Computed values

* polar orthorhombic HfO2 (Pca21, no. 29), Y–H defect pair (Y_Hf–H_i), charge -1, spin 1/2, about C1 symmetry, nucleus: Hf with 7 O at 2.01 to 2.27 Å and 1 H at 2.18 Å, 2.18 Å from the atom with the most spin: HSE06 (remark: this charge is never the stable one; the electron may be partly the host's own; the isotropic part lacks core polarization) isotropic ¹⁷⁷Hf hyperfine coupling a 21.9 MHz, axial ¹⁷⁷Hf hyperfine coupling b (A∥ = a + 2b) 7.98 MHz
* HfSiO4 (I41/amd), Si on Hf's site next to a vacancy of O, charge -1, spin 1/2, about C1 symmetry, nucleus: Hf with 7 O at 2.06 to 2.32 Å, 3.92 Å from the atom with the most spin: PBEsol on HSE06 geometries (remark: the isotropic part lacks core polarization) isotropic ¹⁷⁷Hf hyperfine coupling a 2.67 MHz, axial ¹⁷⁷Hf hyperfine coupling b (A∥ = a + 2b) 1.00 MHz
* ordered Hf0.5Zr0.5O2 (Pc, no. 7), C–Y defect pair (CO–YZr), polar orthorhombic phase, Hf and Zr in alternate (001) planes, charge 0, spin 1/2, on the O site with 2 Hf and 1 Zr at a mean 2.11 Å, about C1 symmetry, nucleus: Hf with 6 O at 2.05 to 2.24 Å and 1 C at 2.17 Å, 2.17 Å from the atom with the most spin: r²SCAN on HSE06 geometries (remark: this charge is never the stable one; the isotropic part lacks core polarization) isotropic ¹⁷⁷Hf hyperfine coupling a -16.8 MHz, axial ¹⁷⁷Hf hyperfine coupling b (A∥ = a + 2b) -0.62 MHz
* alpha-quartz SiO2 (P3221), Hf on Si's site next to Hf on Si's site, charge -1, spin 1/2, about C1 symmetry, nucleus: Hf with 4 O at 1.93 to 1.96 Å, part of the defect, 3.04 Å from the atom with the most spin: r²SCAN on HSE06 geometries (remark: hardly checked against measurements for such a metal; the orbital term is left out, and may be large; the isotropic part lacks core polarization) isotropic ¹⁷⁷Hf hyperfine coupling a 181 MHz, axial ¹⁷⁷Hf hyperfine coupling b (A∥ = a + 2b) 15.1 MHz
* beta-Si3N4, C–Hf defect pair (CSi–HfSi), charge -3, spin 1/2, about C1 symmetry, nucleus: Hf with 5 N at 2.03 to 2.32 Å, part of the defect, 3.17 Å from the atom with the most spin: DD-PBE0 on HSE06 geometries (remark: the isotropic part lacks core polarization) isotropic ¹⁷⁷Hf hyperfine coupling a -2.30 MHz, axial ¹⁷⁷Hf hyperfine coupling b (A∥ = a + 2b) 6.17 MHz